crystal  space group  functional  result
WC-type vanadium mononitride  -  derived from r²SCAN and from the RPA on formation and cohesion (on PBE's orbitals)  formation-energy correction from the random phase approximation 0.19 eV atom⁻¹
Y4MnCr3O14  R-3m  r²SCAN+U  maximum local magnetic moment 2.76 μ_B; saturation magnetisation μ_0M_s 0.43 T; E(lowest non-FM order) − E(FM) 15 meV per magnetic atom
monoclinic Y2MnFeO6  P21/c, monoclinic  a test of r²SCAN+U's magnetic order (no splitting calculated)  HSE06 mean altermagnetic band splitting 0.000 eV
tetragonal Ag2SrSiS4  I-42m, tetragonal  an optimally tuned hybrid (PBE-based, with a spin-orbit correction)  calculated energy difference ΔE_g between the smallest direct and fundamental band gaps using the optimally tuned (OT) hybrid 0.59 eV